Computed values

DFT-PBE run on Mo2Ru (Fm-3m, cubic), fixed Mo2Co cell finished: average nearest-neighbor distance = 2.483 angstrom, mean bond length between the Ru site and its 8 nearest neighbours = 2.483 angstrom
DFT-PBEsol run on Ta3PtSi4 (Pm), +2% biaxial strain in the (001) plane, other dimensions held finished: average nearest-neighbor distance = 2.501 angstrom, shortest center-to-vertex distance in the Pt coordination polyhedron = 2.396 angstrom, distance from Pt to its farthest first-shell neighbor = 2.418 angstrom
DFT-PBE run on Pd3Rh3SbBi5 (Cm, monoclinic), under uniaxial strain of +2.4% in the [010] direction, other dimensions fixed finished: average nearest-neighbor distance = 2.789 angstrom, shortest center-to-vertex distance in the Rh coordination polyhedron = 2.739 angstrom, distance from Rh to its farthest first-shell neighbor = 2.951 angstrom
DFT-PBEsol run on NaMnO2 (sodium manganese dioxide) (P-1, triclinic), -3.6% biaxial strain in (001), no Poisson relaxation finished: average nearest-neighbor distance = 1.979 angstrom, shortest center-to-vertex distance in the Na coordination polyhedron = 2.272 angstrom, distance from Na to its farthest first-shell neighbor = 2.364 angstrom